Computed values

Mo2Te8TiW (P-6m2), neutral antisite W on the Mo sublattice, 48-atom simulation cell, with respect to the elemental phases by rVV10 => defect formation energy 0.6 eV